Calculations on B2 MoTa (constrained to the MoW lattice) with HSE12s yield a density of states within about 0.2 eV of the Fermi level of 0.503 states/eV per atom and a mean Fermi velocity of 9.178 10⁵ m/s. With hybrid DFT (HSE06), we obtain for orthorhombic AlB5N3Sb3 (Amm2, no. 38) (remark: doubtful: it includes the strain energy of another functional's geometry) a formation energy of 0.31 eV/atom.